DFT results

Q: What does r2SCAN give for HfTi3O8 (Cm) (+2% biaxial strain in the (100) plane, other dimensions held)?
A: The ⟨dNN⟩ is 1.945 Å, the minimum distance from Hf to its nearest neighbors is 2.026 Å and the distance from hafnium to the furthest atom in its first coordination sphere is 2.122 Å.

Task: estimate the HSE06 result for YGaO₃ (Pm3̄m, no. 221) (on the lattice of LaGaO3).
Answer: ⟨dNN⟩ 2.097 Å and average distance from the Y site to its 12 nearest neighbors 2.739 Å

Q: What does HSE06 give for MgMoN2 (P63/mmc) (+1% uniaxial strain along [11-20], other dimensions held)?
A: The ⟨dNN⟩ is 2.112 Å, the minimum distance from Mg to its nearest neighbors is 2.147 Å and the distance from magnesium to the furthest atom in its first coordination sphere is 2.156 Å.

Q: What does r2SCAN give for yttrium orthoaluminate perovskite (+3% biaxial strain in the (100) plane, other dimensions held)?
A: The ⟨dNN⟩ is 2.016 Å, the minimum distance from O to its nearest neighbors is 1.942 Å and the distance from oxygen to the furthest atom in its first coordination sphere is 1.960 Å.

Task: estimate the r2SCAN result for HfTa₂Ge₂ (P4/mbm, no. 127) (+2% uniaxial strain along [110], other dimensions held).
Answer: ⟨dNN⟩ 2.663 Å, minimum distance from Ta to its nearest neighbors 2.661 Å and distance from tantalum to the furthest atom in its first coordination sphere 2.755 Å

Task: estimate the HSE06 result for Li₄Sr₄Bi₃Sb (I4mm, no. 107) (+1.5% uniaxial strain along [100], other dimensions held).
Answer: ⟨dNN⟩ 3.081 Å, minimum distance from Sb to its nearest neighbors 2.905 Å and distance from antimony to the furthest atom in its first coordination sphere 2.905 Å

Q: What does PBEsol give for a sheet of CrBiS4?
A: The ⟨dNN⟩ is 2.398 Å, the geometric thickness (center to center of the outermost atoms) is 2.945 Å, the unit-cell parameter a is 3.523 Å, the b lattice parameter is 6.361 Å and the average distance from the Bi site to its 4 nearest neighbors is 2.665 Å.

Q: What does HSE06 give for Cd₆S₂SeTe₃ (P3m1, no. 156) (+2% uniaxial strain along [0001], other dimensions held)?
A: The ⟨dNN⟩ is 2.673 Å, the minimum distance from Se to its nearest neighbors is 2.683 Å and the distance from selenium to the furthest atom in its first coordination sphere is 2.704 Å.

Q: What does r2SCAN give for Y3Rh2ZnAu2 (Ama2) (+1.5% shear strain between [100] and [001])?
A: The ⟨dNN⟩ is 2.731 Å, the minimum distance from Au to its nearest neighbors is 2.749 Å and the distance from gold to the furthest atom in its first coordination sphere is 3.217 Å.

Q: What does rev-vdW-DF2 give for MnN₂Se₂ (C2/m, no. 12) (spins up-up-down)?
A: The ⟨dNN⟩ is 1.918 Å.

Task: estimate the r2SCAN result for PdRuSi2 (P4mm) (on the lattice of NiPdSi2).
Answer: ⟨dNN⟩ 2.348 Å and average distance from the Ru site to its 10 nearest neighbors 2.606 Å

Task: estimate the r2SCAN result for TaMoRu₃Co₃ (P4̄m2, no. 115) (+0.75% shear strain between [100] and [001]).
Answer: ⟨dNN⟩ 2.619 Å, minimum distance from Ta to its nearest neighbors 2.615 Å and distance from tantalum to the furthest atom in its first coordination sphere 2.648 Å

Q: What does PBEsol give for SrSe₂ (Pnma, no. 62) (remark: doubtful: the k-mesh, or the interpolation on it, may be too coarse)?
A: The ⟨dNN⟩ is 2.722 Å, the c lattice constant is 5.130 Å and the mean first-shell distance at the Se site is 2.573 Å.

Task: estimate the r2SCAN result for W₄Ru₅Al (P4/mmm, no. 123) (on the lattice of Ta4Ru5Al).
Answer: ⟨dNN⟩ 2.700 Å and mean first-shell distance at the W site 2.854 Å

Q: What does PBEsol give for Rb₃ReO₄ (Imm2, no. 44) (+2.4% uniaxial strain along [001], other dimensions held)?
A: The ⟨dNN⟩ is 2.160 Å, the minimum distance from Re to its nearest neighbors is 1.797 Å and the distance from rhenium to the furthest atom in its first coordination sphere is 1.820 Å.

Q: What does r2SCAN give for TaRhCo₂ (P4/mmm, no. 123) (-3% biaxial strain in the (100) plane, other dimensions held)?
A: The ⟨dNN⟩ is 2.534 Å, the minimum distance from Co to its nearest neighbors is 2.534 Å and the distance from cobalt to the furthest atom in its first coordination sphere is 2.590 Å.